r²SCAN gives W replacing Cu (W_Cu) in 3R-CuInO2 (site fraction 1/7) (remark: doubtful: the moment doesn't fit the electron count, so bands are partly filled on this k-mesh) a calculated gap between filled and empty levels of 0.000 eV.